We ran r²SCAN ΔSCF on r²SCAN+rVV10 geometries on a surface Zn atom (bonded to 4 O; 1.1 Å below the adsorbate-free surface's top heavy atom) beside intact adsorbed MoF6 on amorphous InGaZnO₄ surface with OH at an areal density of 6.9 nm⁻² (surface coverage 0.86 nm⁻²) (remark: its lab check passed, but had no case like this; one small patch, and a learned potential made the glass; the surface is metastable, as it has a lower form; its calibration, in a metal, may not carry over; at best metastable, as a reacted form is lower; a bond of the surface opens) and found that its core-level Zn 2p3/2 binding energy (from the vacuum level of the adsorbate-free surface, calibrated to one measured line) is 1026.95 eV.